Computed values

Task: estimate the rev-vdW-DF2 result for SiH2I2 adsorbed on Ni/Si-terminated NiSi(010) (axes b < a < c) (remark: some starts fell apart, so it may be short-lived).
Answer: shortest interfacial Si–Ni bond, adsorbate Si to surface Ni 2.23 Å, shortest interfacial H–Ni bond, adsorbate H to surface Ni 1.62 Å, shortest interfacial I–Si bond, adsorbate I to surface Si 2.92 Å, r$_{max}$(I–Si), adsorbate-internal bonds 2.63 Å and r$_{max}$(Si–H), adsorbate-internal bonds 1.71 Å

Task: estimate the rev-vdW-DF2 result for SiH$_{3}$F adsorbed on Ni-terminated δ-Ni$_{2}$Si(100) (axes b < a < c).
Answer: shortest interfacial Si–Ni bond, adsorbate Si to surface Ni 2.32 Å, shortest interfacial H–Ni bond, adsorbate H to surface Ni 1.52 Å, F–Si bond length in the adsorbate 1.62 Å and r$_{max}$(Si–H), adsorbate-internal bonds 1.80 Å

Q: What does rev-vdW-DF2 give for SiCH3 on the Si-terminated (111) surface of NiSi2?
A: The shortest interfacial Si–Ni bond, adsorbate Si to surface Ni is 2.36 Å, the nearest-neighbour distance from adsorbate Si to surface Si is 2.45 Å, the C–H bond length in the adsorbate is 1.10 Å and the C–Si bond length in the adsorbate is 1.89 Å.

Task: estimate the vdW-DF2 result for SiH$_{2}$Cl$_{2}$ adsorbed on the clean Ni(111) surface (coverage 1.20 per nm², reacted: split into SiHCl (on Ni), H (on Ni) and Cl (on Ni), 1 Si-H and 1 Si-Cl bonds opened).
Answer: closest bonding distance of adsorbate Si to surface Ni 2.21 Å